Computed values

[r2SCAN+SOC] BaRu2Ge2 in Fddd, neutral Ge vacancy, 30-atom cell, from the pure elements (remark: doubtful: it includes the strain energy of another functional's geometry): formation energy E_f = 4.43 eV
[r2SCAN+D3(BJ)] trigonal Hf4ZrSSe9 in P3m1, neutral antisite zirconium on the hafnium sublattice (site 4 of 4), 45-atom simulation cell, with respect to the elemental phases: formation energy E_f = -0.07 eV
[PBEsol] monoclinic ScCu9In2 in C2/m, neutral copper vacancy defect (site 1 of 3), 36-atom simulation cell, with respect to the elemental phases: formation energy E_f = 0.52 eV
[LDA] ScHfAg4 in P4/mmm, neutral Sc vacancy, 24-atom cell, from the pure elements (remark: doubtful: it includes the strain energy of another functional's geometry): formation energy E_f = 3.22 eV